First-principles data

* molybdenum disulfide, recoiling S atom, 2H polytype, bonded to 3 Mo, 150-atom cell at 0 K, at r2SCAN+rVV10's lattice, kicked about 3° off [000-1], 128° from pointing at a bonded neighbour, on a line that passes 0.2 Å from the Mo atom 4.7 Å ahead, one trajectory after a recoil of 8.29 eV: r2SCAN molecular dynamics (remark: an atom ends near the limit at which its site counts as vacant) number of vacant Mo sites left 0.00, number of vacant S sites left 0.00